Simulation summary

compound, case, method, remark, result
Al(CH3)ClI* → Al(CH3)Cl* + I* step on the (101) face of Al/Cu-terminated θ-CuAl2, -, r2SCAN+rVV10//rev-vdW-DF2, this method puts whole depositions too far uphill, ΔE_rxn (species adsorbed separately) -0.13 eV
fivefold site of GaF3(01-12), "ligand transfer F* + Ga(NMe2)3 → NMe2* + GaF(NMe2)2, which hands NMe2 to a top Ga atom (originally bonded to 5 F), cell area 2.01 nm²", RPBE//r2SCAN+rVV10, not checked against measurements; other bonds change too, ΔE (separated reactants → separated products) -0.02 eV; reaction energy of the product desorption step 0.10 eV
reaction Hf(N(CH3)2)4(NH2)* + H* → Hf(N(CH3)2)3(NH2)* + HN(CH3)2* on Hf/N-terminated HfN(100), -, rev-vdW-DF2, this method puts whole depositions too far uphill, ΔE_rxn (species adsorbed separately) 0.04 eV
"loss of one H atom from adsorbed HCO to the surface, forming CO* and H*, on Al-terminated Ni2Al3(10-11)", -, r2SCAN+rVV10//rev-vdW-DF2, not checked against measurements, ΔE_rxn (species adsorbed separately) 1.02 eV
cleavage of SiH4* into SiH3* + H* on a CoSi2(111) slab terminated by Si and pre-covered by 0.7 iPr-dad per nm², "1.49 nm² cell, iPr-dad: 1,4-diisopropyl-1,4-diazabutadiene", RPBE//rev-vdW-DF2, not checked against measurements, ΔE_rxn (species adsorbed separately) -0.82 eV
Ta(110) with 0.8 F/nm² on the terrace, "etch step *Ta + *F → TaF(g) (the Ta is an adatom, and takes F from the terrace), cell area 1.23 nm²", r2SCAN+rVV10, not checked against measurements; its electronic state is in doubt, ΔE_rxn including desorption of the products 6.46 eV; reaction energy of the product desorption step 6.30 eV
reaction SiH* → H* + Si* on Si-terminated Mo3Si(110) precovered with 8.9 C per nm², A = 1.35 nm², r2SCAN+rVV10//rev-vdW-DF2, "not checked against measurements; the surface itself rearranges; the layer rearranges into a higher form than its reference, and a lower one may exist; an adsorbed atom has sunk below the surface; an adsorbed state may be short-lived; may include a further rebuilding of the surface", ΔE_rxn (species adsorbed separately) -0.40 eV
clean (110) surface of Mo, "reaction CoCp2 → Co(C5H5)* + C5H5* (dissociative adsorption), surface supercell of 1.12 nm²", r2SCAN+rVV10, not checked against measurements, "overall reaction energy, from the separated reactants to the product -5.03 eV"